DFT results

Calculations on intermetallic SrAu5 (P6/mmm) ((11-20) single crystal, in-plane transport perpendicular to [0001], fully diffuse surface scattering (p = 0)) with r2SCAN + a Boltzmann size-effect model (remark: not checked against measurements; its bulk resistivity comes from a calculation that missed its lab check) yield a ρ(295 K) of a square wire, w = h = 5 nm of 59.0 uOhm cm, a ρ(295 K) of a square wire, w = h = 10 nm of 41.0 uOhm cm and a ρ(295 K) of a square wire, w = h = 20 nm of 31.6 uOhm cm. Calculations on CrB-type NiB (single-crystalline, specularity parameter p = 0, average over crystal orientations) with r2SCAN + a Boltzmann size-effect model (remark: not checked against measurements; its bulk resistivity comes from a calculation that missed its lab check) yield a ρ(295 K) of a square wire, w = h = 5 nm of 32.5 uOhm cm, a ρ(295 K) of a square wire, w = h = 10 nm of 20.9 uOhm cm, a ρ(295 K) of a square wire, w = h = 20 nm of 15.1 uOhm cm and a ρ(295 K) of a square wire, w = h = 50 nm of 11.7 uOhm cm. With r2SCAN + a Boltzmann size-effect model, we obtain for CrB-type CaSi ((101) single crystal, transport along [10-1], fully diffuse surface scattering (p = 0)) (remark: not checked against measurements; its bulk resistivity comes from a calculation that missed its lab check) a ρ(295 K) of a square wire, w = h = 5 nm of 81.7 uOhm cm, a ρ(295 K) of a square wire, w = h = 10 nm of 57.2 uOhm cm and a ρ(295 K) of a square wire, w = h = 20 nm of 44.7 uOhm cm. With r2SCAN + a Boltzmann size-effect model, we obtain for NbS (niobium sulfide) (P-6m2) (single-crystalline, specularity parameter p = 0, average over crystal orientations) (remark: not checked against measurements; its bulk resistivity comes from a calculation that missed its lab check) a ρ(295 K) of a square wire, w = h = 5 nm of 36.6 uOhm cm, a ρ(295 K) of a square wire, w = h = 10 nm of 27.8 uOhm cm, a ρ(295 K) of a square wire, w = h = 20 nm of 23.6 uOhm cm and a ρ(295 K) of a square wire, w = h = 50 nm of 21.2 uOhm cm. With RPBE + a Boltzmann size-effect model, we obtain for C49 ZrSi2 (single-crystalline, specularity parameter p = 0, average over crystal orientations) (remark: not checked against measurements; its bulk resistivity comes from a calculation that missed its lab check) a ρ(295 K) of a square wire, w = h = 5 nm of 78.8 uOhm cm, a ρ(295 K) of a square wire, w = h = 10 nm of 50.3 uOhm cm, a ρ(295 K) of a square wire, w = h = 20 nm of 35.7 uOhm cm and a ρ(295 K) of a square wire, w = h = 50 nm of 27.1 uOhm cm. Calculations on CuS2 (copper sulfide) (Pnnm) ((111) single crystal, transport along [10-1], fully diffuse surface scattering (p = 0)) with r2SCAN + a Boltzmann size-effect model (remark: not checked against measurements; its bulk resistivity comes from a calculation that missed its lab check) yield a ρ(295 K) of a square wire, w = h = 5 nm of 36.9 uOhm cm, a ρ(295 K) of a square wire, w = h = 10 nm of 28.1 uOhm cm and a ρ(295 K) of a square wire, w = h = 20 nm of 23.7 uOhm cm. Calculations on beta1-NiZn (P4/mmm) ((111) single crystal, in-plane transport perpendicular to [1-10], fully diffuse surface scattering (p = 0)) with r2SCAN + a Boltzmann size-effect model (remark: not checked against measurements; its bulk resistivity comes from a calculation that missed its lab check) yield a ρ(295 K) of a square wire, w = h = 5 nm of 13.7 uOhm cm, a ρ(295 K) of a square wire, w = h = 10 nm of 8.85 uOhm cm and a ρ(295 K) of a square wire, w = h = 20 nm of 6.12 uOhm cm. Calculations on Hf2PbC MAX phase ((10-10) single crystal, transport along [-12-10], fully diffuse surface scattering (p = 0)) with r2SCAN + a Boltzmann size-effect model (remark: not checked against measurements; its bulk resistivity comes from a calculation that missed its lab check) yield a ρ(295 K) of a square wire, w = h = 5 nm of 27.0 uOhm cm, a ρ(295 K) of a square wire, w = h = 10 nm of 19.6 uOhm cm and a ρ(295 K) of a square wire, w = h = 20 nm of 15.8 uOhm cm.